Computed values

monoclinic LaCN2Br (space group P2_1/m) by PBE0@PBE => computed E_gap 6.03 eV